DFT results

Formula & System & Theory & d(Al_ads–Ru_surf), shortest [Å] & Minimum Al-Al bond length between adsorbate and surface [Å] & Length of the longest C-C bond within the adsorbed species [Å] & Intra-adsorbate Al–O bond length [Å] & max. C-O bond length (adsorbate) [Å] \\
\hline
Al(acac) adsorbed on Al/Ru-terminated RuAl(110) & acac: acetylacetonate & rev-vdW-DF2 & 2.46 & 2.87 & 1.49 & 1.84 & 1.30 \\